{"compound": "monoclinic Al2GaN4Sc", "space_group": "Pm, monoclinic", "system": "hafnium replacing scandium (HfSc), +3% in-plane biaxial strain, (010)-oriented (hexagonal parent {11-20}), doping level 1 in 4", "method": "r2SCAN", "calculated widest DOS gap near the Fermi level E_F [eV]": 2.921, "calculated electronic gap between occupied and empty levels [eV]": 0.000}